DFT results

When polar orthorhombic (Pca21) ZrO2 with La on 6.25% of the cation sites, Y on 6.25% of the cation sites and compensating vacancies on 3.12% of the O sites (stress-free, one quasi-random Zr28La2Y2O62 cell) is calculated with r²SCAN+rVV10 (remark: the polar phase is strongly distorted), the effective coordination number of O is 3.3 and the average first-shell bond length of O is 2.154 Å.